DFT results

With r²SCAN on r²SCAN+rVV10 geometries, we obtain for the reaction Si-O + NH3 → Si-NH2 + H-O of one molecule with one Si-O bond in bond-switching model of amorphous SiO2 at normal density (at the bond with the most stable TS found) (remark: barely checked against measurements; the glass is a bond-switching model; probably about 0.2 eV too low, to judge by coupled cluster on molecules) an activation energy relative to the molecule's lowest-energy state next to the bond of 1.05 eV.